First-principles data

When TiNb$_{4}$ (111) in No. 69 (terminated by a half layer of Ti over Nb) is calculated with r²SCAN, the tensile surface stress averaged over directions is 1.6 N/m.
We ran r²SCAN+rVV10 on the (-111) surface of C14H20CuN4O12Zn in P-1 (ending in H over H, O, H2O2, H and C2H) and found that its tensile surface stress averaged over directions is 0.3 N/m.
We ran r²SCAN on the (001) surface of Rb2O2 in Immm (ending in Rb over 2 O) and found that its tensile surface stress averaged over directions is 0.0 N/m.
We ran r²SCAN on the (001) surface of Ca3Zn in Cmcm (ending in Ca over CaZn) and found that its tensile surface stress averaged over directions is 0.5 N/m.
We ran r²SCAN on LaYCuSi$_{3}$ (111) in No. 69 (terminated by CuSi over LaY) and found that its tensile surface stress averaged over directions is 0.7 N/m.
When Ba$_{2}$PtZn$_{2}$ (100) in No. 12 (terminated by Ba over Zn, Pt and Zn) is calculated with r²SCAN, the tensile surface stress averaged over directions is 0.1 N/m.
We ran r²SCAN on BaBiBS$_{4}$ (001) in No. 12 (terminated by 2 S over B) and found that its tensile surface stress averaged over directions is 0.0 N/m.
We ran r²SCAN+rVV10 on ordered Sn$_{0.5}$Ge$_{0.5}$Te (001) in No. 62 (terminated by Sn over Te) and found that its tensile surface stress averaged over directions is 0.4 N/m.
We ran r²SCAN on Ta$_{6}$Mo$_{5}$Mn (101) in No. 71 (terminated by a half layer of MoMn over 2 Ta) and found that its tensile surface stress averaged over directions is 2.7 N/m.
When NaAlTe$_{2}$ (110) in No. 140 (terminated by a half layer of Na over Te) is calculated with r²SCAN+rVV10, the tensile surface stress averaged over directions is 0.0 N/m.
When the (100) surface of Cu2MnSn in Fm-3m (ending in half a plane of Cu over MnSn) is calculated with r²SCAN, the tensile surface stress averaged over directions is 1.4 N/m.
When Ba$_{2}$SrPt (011) in No. 52 (terminated by a half layer of Sr over Ba) is calculated with r²SCAN, the tensile surface stress averaged over directions is 0.1 N/m.
We ran r²SCAN on Ca$_{5}$Au$_{2}$ (100) in No. 15 (terminated by Ca over Au) and found that its tensile surface stress averaged over directions is 0.5 N/m.
We ran r²SCAN on the (100) surface of Sc4ZrO in C2/c (ending in half a plane of O over Sc) and found that its tensile surface stress averaged over directions is -0.4 N/m.
We ran r²SCAN on RuRhGa$_{2}$ (110) in No. 225 (terminated by RuRhGa$_{2}$ over RuRhGa$_{2}$) and found that its tensile surface stress averaged over directions is 3.3 N/m.
When ZrGeSb (100) in No. 129 (terminated by ZrGeSb over ZrGeSb) is calculated with r²SCAN, the tensile surface stress averaged over directions is 1.2 N/m.